triclinic Mg₂Ga₁₀B₃N₃P₁₂ (#1), pair in the close arrangement
functional: r²SCAN
d_min(Mg–Mg): 3.123 angstrom

Mo4MgAl19 (P1), close pair
functional: r²SCAN
d_min(Mg–Mg): 2.771 angstrom